DFT results

According to GFN1-xTB (tight binding), a neutral missing Si atom (site 13 of 14) in SnGeSi14 (Cm, No. 8) (simulation box of 48 atoms) has a theoretical gap between filled and empty levels of 0.000 eV.